Calculations on Li$_{2}$TlO(OH) (space group Amm2) with rev-vdW-DF2 yield an energy of formation of -1.4 eV per atom.
With r²SCAN, we obtain for Rb2ZnTiO4 (space group C2221) an energy of formation of -2.4 eV per atom.
With r²SCAN, we obtain for Ti$_{3}$Mo$_{2}$Zn (space group P$\bar{3}$m1) an energy of formation of -0.1 eV per atom.
Calculations on LuOF (space group R$\bar{3}$m) with r²SCAN yield an energy of formation of -4.1 eV per atom.
With r²SCAN, we obtain for NdTiNbO$_{6}$ (space group Pna2$_{1}$) an energy of formation of -3.4 eV per atom.
With r²SCAN, we obtain for ThPCl (space group P4/nmm) an energy of formation of -1.8 eV per atom.
Calculations on AcTaSiO$_{6}$ (space group P312) with r²SCAN yield an energy of formation of -3.3 eV per atom.
Calculations on TiOF$_{2}$ (space group P4/mmm) with optB86b-vdW yield an energy of formation of -3.3 eV per atom.